Simulation summary

[r²SCAN+rVV10] triclinic iron gallium selenide (FeGa11Se30) (space group P1): largest atomic moment = 3.59 μB, magnetisation = 0.00 T, lead of parallel spins over the best other order = -3 meV per magnetic atom
[r²SCAN+rVV10] monoclinic ordered AgGaTe1.5Se0.5 (space group C2): bulk modulus = 52 GPa
[r²SCAN] tetragonal Hf-Ta-Re compound HfTaRe (space group P4/nmm): calculated band gap = 0.00 eV
[RPBE] Pd3Se4 (space group Fd-3m), (111) surface: surface energy = 0.32 J/m2
[r²SCAN+rVV10] tetragonal ordered CdTe0.5Se0.25S0.25 (103) surface (space group I-4): surface energy = 0.58 J/m2
[r²SCAN] triclinic Mn-Fe-Ga compound MnFe4Ga (100) surface (space group P-1): surface energy = 2.00 J/m2
[r²SCAN+rVV10] monoclinic YCBr (space group C2/m): surface energy of the lowest termination of the easiest face = 0.12 J/m², work function of the lowest termination of the easiest face = 4.51 eV
[DD-RSH-CAM with spin-orbit coupling] CdIn2F4 (space group I4/mmm): calculated excess of the least direct gap over the band gap by DD-RSH-CAM = 0.35 eV
[r²SCAN+U] orthorhombic erbium manganese oxide (ErMn2O5) (space group Pbam) (remark: 4f moments left out): magnetic moment = 0.00 μB/atom
[QSGW] chalcopyrite-ordered GaSb0.5As0.5: least direct gap by QSGW = 1.30 eV [expt.: GaSb0.5As0.5 (alloy, F-43m): band gap = 0.81 eV]
[r²SCAN] YCu6Si2 (space group I4/mmm): calculated band gap = 0.00 eV
[r²SCAN+rVV10] trigonal ordered Mg0.2Zn0.8Te (space group P3m1): density = 5.27 g/cm³, energy above competing phases = 17 meV/atom, cohesive energy = 2.72 eV/atom
[LDA] orthorhombic titanium niobium carbide (TiNb3C4) (space group Cmmm): volume = 10.6 Å³/atom
[HSE06] monoclinic scandium arsenate (space group P2/c): volume = 10.2 Å³/atom
[r²SCAN+U] orthorhombic LiVSiO4 (space group Pnma): bulk modulus = 135 GPa
[G0W0 with spin-orbit coupling] Hf2Se3S3 (space group Pm): calculated band gap = 1.36 eV